According to phonons alone in PBEsol, at 300 K, Pt<sub>2</sub>CdZn intermetallic (Pmmm) has an electron mean free path λ (300 K) of 34.1 nm. According to phonons alone in r2SCAN, at 300 K, La<sub>2</sub>ThIn intermetallic (P4/mmm) has an electron mean free path λ (300 K) of 1.4 nm. At the phonons alone in PBEsol, at 300 K level, ε-ZrH<sub>2</sub> shows an electron mean free path λ (300 K) of 15.7 nm. According to phonons alone in PBEsol, at 300 K, KPt<sub>3</sub>Al<sub>2</sub> intermetallic (P6/mmm) has an electron mean free path λ (300 K) of 11.0 nm. At the phonons alone in PBEsol, at 300 K level, CoPtBe<sub>2</sub> intermetallic (Fm-3m) shows an electron mean free path λ (300 K) of 30.9 nm. At the phonons alone in PBEsol, at 300 K level, platinum thorium telluride (PtThTe) (P4/nmm) shows an electron mean free path λ (300 K) of 12.9 nm. According to phonons alone in PBEsol, at 300 K, ScNi<sub>2</sub>GaAl<sub>4</sub> intermetallic (I4/mmm) has an electron mean free path λ (300 K) of 12.0 nm. At the phonons alone in PBEsol, at 300 K level, magnesium zirconium carbide (MgZr<sub>4</sub>C<sub>3</sub>) (R-3m) shows an electron mean free path λ (300 K) of 13.0 nm. According to phonons alone in PBEsol, at 300 K, TaIr2Zn (I4/mmm) has an electron mean free path λ (300 K) of 14.6 nm. According to phonons alone in r2SCAN, at 300 K, LaRuGe (P4/nmm) has an electron mean free path λ (300 K) of 2.5 nm. According to phonons alone in PBEsol, at 300 K, LaMgPd intermetallic (P-62m) has an electron mean free path λ (300 K) of 4.0 nm. According to phonons alone in PBEsol, at 300 K, lithium yttrium antimonide (LiYSb<sub>2</sub>) (P4/nmm) has an electron mean free path λ (300 K) of 10.5 nm.